{"formula": "ilmenite-type ZnGeO3", "sg": "R-3", "case": "Nb substituting for Ge, 25% Nb", "xc": "DFT (r2SCAN)", "lattice constant a [Å]": 5.071, "lattice constant c [Å]": 13.81, "mean distance from the doped site to its 6 nearest neighbours [Å]": 2.038, "change in volume per atom [%]": 3.981}
{"formula": "Sn4Ge11Si", "sg": "#156", "case": "neutral Ge-site vacancy (V_Ge) (site 1 of 11), 48-atom host supercell", "xc": "DFT-PBEsol", "density of states within about 0.4 eV of the Fermi level [states/eV per atom]": 0.189}